First-principles data

Formula	Space group	Case	Theory	Remark	Electron affinity [eV]
ordered Mg₀.₅Cd₀.₅Se	Cm	(010)-oriented surface, film thickness 8.5 Å	DFT-LDA	-	4.17
Mo1 Se1 Te3 W1	-	sulfur-for-tellurium substitution (STe) (site 1 of 3) in a sheet, 1 out of 18	HSE	doubtful	3.78
Bi1 In2 Sb1 Te6	-	free-standing 2D crystal	TASK	doubtful	4.31
La4Bi2AsN2	C2/m	(010) surface, 8.3 Å film	GGA-PBEsol	-	2.56
Co1 La1 N3	C2/m	(010)-oriented surface, film thickness 8.0 Å	HISS	-	1.96
YAsSe	Pnma	(010) surface, 7.7 Å film	mTASK	-	4.13
Hg1 I1 Sb1 Te1	Cm	(010)-oriented surface, film thickness 4.2 Å	GGA-PBEsol	-	3.62
Cd2Hg3S2Te3	R3m	(11-20) surface, 8.8 Å film	r²SCAN	-	4.22
AgAlO2	Pna21	(100) surface, 13.4 Å film	r2SCAN+D3(BJ)-ATM	-	4.59
Sc2BiSbTe6	Cm	sheet, 2 layers	TASK	doubtful	4.15
Bi2 Sb2 Se3 Te3	-	neutral bismuth-on-tellurium antisite defect (BiTe) (3-fold site) in a sheet, calculated in a cell of 20 atoms	HSE	doubtful	4.86
Cs2 Pb1 Sn2 Te4	C2/m	(010)-oriented surface, film thickness 6.6 Å	GGA-PBEsol	-	3.18
Hg1 Mg2 Te4 Zn1	P3m1	(112̄0)-oriented surface, film thickness 4.5 Å	r²SCAN	-	3.18
ordered PbS₀.₂Se₀.₈	I4/m	(001)-oriented surface, film thickness 12.1 Å	r²SCAN	-	3.15
Cu1 O1 Se1 Y1	P4/nmm	(100)-oriented surface, film thickness 9.6 Å	HSE	-	2.49
Cl6 K2 Pu1	C2/m	(110)-oriented surface, film thickness 5.9 Å	HSE	-	4.91
Mg2NiBr6	C2/m	sheet, 2 layers	r2SCAN+D3(BJ)	-	4.95
Cr1 I6 Li1 Rb2	-	(101̄0) thin film, around 14 Å in thickness, indices relative to the ordered structure's axes, outermost I exchanged for Br	r²SCAN	-	3.98
Mg3 Mo1 N4	C2/m	(100)-oriented surface, film thickness 9.0 Å	HISS	-	1.90
F1 In1 O3 Se1	P2₁/m	(100)-oriented surface, film thickness 8.4 Å	GGA-PBEsol	-	4.88
Li1 Na1 Se2 Zn1	C2/m	(110)-oriented surface, film thickness 3.8 Å	HSE	-	2.27
Br1 H1 Hf1 S1	R3m	free-standing 2D crystal, 2 layers thick	DFT-LDA	doubtful	6.12
SrCa2N2	P-3m1	(11-20) surface, 7.9 Å film	r²SCAN	-	1.87
InGaPAs	Pmm2	(100) surface, 10.1 Å film	LAK	-	3.95
copper gallium ditelluride	P3m1	(112̄0)-oriented surface, film thickness 4.2 Å	r²SCAN	-	3.38
radium oxide	Fm3̄m	(110)-oriented surface, film thickness 22.1 Å	TPSS	-	1.10
Al2 Mg2 Se5	P3̄m1	free-standing 2D crystal, number of layers: 1	r2SCAN+D3(BJ)	-	3.11
As1 Ga3 In1 N3	Cm	(010)-oriented surface, film thickness 8.7 Å	GGA-PBEsol	-	4.69
InAsF6	R-3	(11-20) surface, 11.4 Å film	GGA-PBEsol	-	4.31
CsO3Br	R3m	(11-20) surface, 9.7 Å film	HSE	-	1.25
Al2 As5 B1 In2	R3m	(112̄0)-oriented surface, film thickness 6.0 Å	HISS	-	4.37
C1 Ge3 Si6	R3m	(112̄0)-oriented surface, film thickness 3.7 Å	r²SCAN	-	4.50